Simulation summary

Calculations on a Li_{Be} center in tetragonal Be3Te2I2 (I-42d) with a hydrogen-like model (on r2SCAN+rVV10's band mass) (remark: a hydrogen-like estimate) yield a dopant acceptor level above the VBM of 0.18 eV and a trap depth of the deepest defect level, relative to the nearest band edge of 0.18 eV.